monoclinic TiPt₂S₂Se₄ in Cm, #8 by HSE06+D3 → cell length a 18.13 angstrom, b 3.586 angstrom, lattice parameter c 5.767 angstrom, mass density 7.246 g/cm^3, average distance from each atom to its closest neighbor 2.421 angstrom, cell angle beta (conventional cell) 89.81 degrees
In2ZnN in Cmcm, -1.5% uniaxial strain along [100] by r2SCAN → cell length a 3.302 angstrom, b 16.55 angstrom, lattice parameter c 4.914 angstrom, mass density 7.641 g/cm^3, average distance from each atom to its closest neighbor 2.409 angstrom, d_min(In–first shell) 2.277 angstrom
Zr4AsSe5 in C2/m by r2SCAN → cell length a 16.58 angstrom, b 3.816 angstrom, lattice parameter c 7.690 angstrom, mass density 5.822 g/cm^3, average distance from each atom to its closest neighbor 2.683 angstrom, cell angle beta (conventional cell) 101.9 degrees
tetragonal LaMnSiN in P4/nmm, #129, uniaxial [001] strain of -3.6% by PBEsol → cell length a 3.817 angstrom, lattice parameter c 8.252 angstrom, mass density 6.519 g/cm^3, average distance from each atom to its closest neighbor 2.054 angstrom, d_min(Si–first shell) 1.762 angstrom, distance from Si to its farthest first-shell neighbor 1.762 angstrom